Q: What does rev-vdW-DF2 give for an interstitial carbon impurity just beneath the (100) face of iridium (1.7 C atoms/nm², most stable site 2.15 to 4.3 Å deep) (remark: the real surface reconstructs, unlike this one)?
A: The C vibrational frequency (lowest of three modes, frozen lattice) is 528 cm⁻¹, the middle of the three vibrational frequencies of C (host atoms fixed) is 610 cm⁻¹ and the frozen-host frequency of the hardest of the three vibrational modes of the carbon atom is 611 cm⁻¹.